Calculated properties

compound  system  functional  remark  effective correlation energy U for defect charge q = -1 [eV]
extra oxygen atom in an interstitial position near the SiO2/SiC(11-20) boundary (4H polytype)  7.4 Å from interface 2 inside 4H-SiC, 1 C + 1 Si bonds in charge state 0, 4 Si bonds in charge state -2  r²SCAN  one site in one model; the same calculation in HSE06 missed its lab check  -1.76